DFT results

We ran HSE06 on r2SCAN geometries on an O atom (bonded to 1 Ga and 2 Zn at 1.82 to 1.94 Å) in InGaZnO4 (amorphous, quench rate = 3 K/ps) (defect-free, melt-quenched sample 7) (remark: such values missed their lab check; a learned potential made the glass) and found that its quadrupole coupling C_Q of ¹⁷O is 5.48 MHz.